We ran DFT-r2SCAN on the (110) surface plane of BiFeO$_{4}$ (space group I4$_{1}$md, tetragonal) (film 7.3 angstroms in thickness) and found that its work function is 6.15 eV. We ran DFT-PBEsol on the (110) surface plane of CoNiZn$_{2}$ (space group Fm$\bar{3}$m, cubic) (film 8.0 angstroms in thickness) and found that its work function is 4.68 eV. When the (010) surface of Ba4Ag2N (space group P21/m) (3.8 Å film) is calculated with optB88-vdW (remark: doubtful: the cells may differ in a second way, such as a distortion that only some of them made, so their differences needn't come from the stated change), the work function is 2.37 eV. When the (110) surface plane of GeNi$_{5}$ (space group Cmme, orthorhombic) (film 8.1 angstroms in thickness) is calculated with BEEF-vdW, the work function is 5.17 eV. We ran DFT (LDA) on the (10$\bar{1}$0) surface plane of AlCu$_{2}$IrSc$_{4}$ (space group R$\bar{3}$m, rhombohedral) (film 5.3 angstroms in thickness) and found that its work function is 3.14 eV. When the (11$\bar{2}$0) surface plane of CCuNb$_{2}$S$_{2}$ (space group P3m1, trigonal) (film 5.0 angstroms in thickness) is calculated with DFT-r2SCAN, the work function is 4.74 eV. We ran DFT-PBEsol on the (001) surface plane of Ba$_{4}$OZn (space group Cmcm, orthorhombic) (film 10.7 angstroms in thickness) and found that its work function is 2.29 eV. When a (110)-oriented film of FeGaMn$_{2}$ (about 8 Å thick, with tin in place of the outermost gallium) is calculated with DFT-HSE06 (remark: doubtful), the work function is 4.31 eV. We ran DFT-PBEsol on the (100) surface plane of In$_{3}$Sc$_{2}$ (space group P4/m, tetragonal) (film 17.7 angstroms in thickness) and found that its work function is 3.87 eV. We ran MS-B86bl on the (11$\bar{2}$0) surface plane of Al$_{2}$CuPtTi$_{2}$ (space group P$\bar{6}$m2, hexagonal) (film 4.3 angstroms in thickness) and found that its work function is 4.56 eV. When the (001) surface plane of NpS$_{2}$ (space group P4/nmm, tetragonal) (film 22.4 angstroms in thickness) is calculated with DFT (LDA), the work function is 4.69 eV. When the (100) surface of Nb5Bi (space group Cmmm) (9.2 Å film) is calculated with rMS-RPBEl, the work function is 4.20 eV. When the (100) surface plane of C$_{5}$Ta$_{3}$V$_{2}$ (space group C2/m, monoclinic) (film 4.4 angstroms in thickness) is calculated with r²SCAN+SOC, the work function is 4.36 eV. When the (010) surface plane of Hf$_{2}$N$_{2}$TiZr (space group Amm2, orthorhombic) (film 3.7 angstroms in thickness) is calculated with DFT-PBEsol, the work function is 3.79 eV. We ran DFT-HSE06 on the (010) surface of Au3O4 (space group P21/c) (13.6 Å film) and found that its work function is 6.92 eV. We ran DFT-PBEsol on the (100) surface plane of NiO$_{3}$Tl (space group Pnma, orthorhombic) (film 8.0 angstroms in thickness) (remark: doubtful) and found that its work function is 6.05 eV. We ran DFT-PBEsol on the (101) surface plane of Ag$_{4}$Cu$_{3}$ (space group I4/mmm, tetragonal) (film 8.4 angstroms in thickness) and found that its work function is 4.37 eV. When a (010)-oriented film of IPtSr$_{2}$ (around 9 Å in thickness, indices relative to the ordered structure's axes, outermost I exchanged for Cl) is calculated with DFT-r2SCAN, the work function is 2.34 eV. We ran optB86b-vdW on the (100) surface plane of LaNNiSi (space group P4/nmm, tetragonal) (film 7.6 angstroms in thickness) and found that its work function is 3.18 eV. We ran DFT-HSE06 on the (100) surface of PtCuAl4 (space group C2/m) (6.7 Å film) and found that its work function is 4.24 eV. We ran mBEEF on the (010) surface of CaLa2Zn (space group Immm) (10.8 Å film) and found that its work function is 2.80 eV. We ran DFT-PBEsol on the (101) surface plane of BaCo$_{4}$P$_{4}$Y (space group P4/mmm, tetragonal) (film 14.1 angstroms in thickness) and found that its work function is 4.47 eV. We ran optPBE-vdW on a two-dimensional (2D) nanosheet of Te$_{3}$V (space group P2$_{1}$/m, monoclinic) (2 ML) and found that its work function is 4.89 eV. When the (110) surface plane of CrV$_{4}$W$_{3}$ (space group P4/mmm, tetragonal) (film 4.3 angstroms in thickness) is calculated with HISS, the work function is 4.80 eV. When the (10$\bar{1}$0) surface plane of Fe$_{3}$Ga$_{2}$Nb (space group P$\bar{3}$m1, trigonal) (film 7.1 angstroms in thickness) is calculated with DFT-PBEsol, the work function is 4.13 eV. We ran DFT-PBEsol on a (010) film of Mg2ZnSi (about 8 Å thick (on the ordered crystal's own axes), with Al for the outermost Mg) and found that its work function is 4.18 eV. We ran DFT (LDA) on the (010) surface of Sr5Si4 (space group C2/m) (7.2 Å film) and found that its work function is 2.20 eV. When the (110) surface plane of Co$_{8}$Mo (space group I4/mmm, tetragonal) (film 15.8 angstroms in thickness) is calculated with DFT-r2SCAN (remark: doubtful), the work function is 4.28 eV. We ran DFT-r2SCAN on a (10$\bar{1}$0)-oriented film of CaSn$_{2}$ (about 12 Å thick, with gallium in place of the outermost tin) and found that its work function is 4.06 eV. We ran vdW-DF-C09 on the (100) surface plane of PRuSrZn (space group P4/nmm, tetragonal) (film 11.8 angstroms in thickness) and found that its work function is 2.96 eV. We ran DFT-r2SCAN on a (11$\bar{2}$0)-oriented film of Al$_{3}$CuNi (about 8 Å thick, with cobalt in place of the outermost aluminum) (remark: doubtful) and found that its work function is 4.40 eV. We ran MS-B86bl on the (110) surface plane of AlMoNi$_{2}$ (space group P4/mmm, tetragonal) (film 7.6 angstroms in thickness) and found that its work function is 4.42 eV.